| crystal | case | theory | remark | site-to-site scatter of the normalized first moment of the O K-edge absorption spectrum (1σ, 56 sites) [eV] | E<sub>centroid</sub> (O K-edge XAS, 528–548 eV, 1 eV broadening, calibrated to expt. ZnO peak, avg. of the 3 sites bonded to 2 In + 1 Zn) [eV] | E<sub>centroid</sub> (O K-edge XAS, 528–548 eV, 1 eV broadening, calibrated to expt. ZnO peak, avg. of the 20 sites bonded to 2 In + 2 Zn) [eV] | E<sub>centroid</sub> (O K-edge XAS, 528–548 eV, 1 eV broadening, calibrated to expt. ZnO peak, avg. of the 13 sites bonded to 3 In + 1 Zn) [eV] | normalized first moment of the O K-edge absorption spectrum over 528–548 eV (1 eV broadening, calibrated to the measured ZnO peak, 6-site average for O bound to 4 In) [eV] | E<sub>centroid</sub> (O K-edge XAS, 528–548 eV, 1 eV broadening, calibrated to expt. ZnO peak, avg. of the 8 sites bonded to 1 In + 3 Zn) [eV] |
|---|---|---|---|---|---|---|---|---|---|
| amorphous In-Zn oxide (In:Zn = 1:1) | random O atom, defect-free | r2SCAN with a full core hole | such values missed their lab check; a learned potential made the glass | 0.25 | 538.33 | 538.40 | 538.24 | 538.06 | 538.40 |